Computed values

Task: estimate the DFT-r2SCAN result for the (321) surface of W5Ge3 [I4/mcm].
Answer: work function 4.52 eV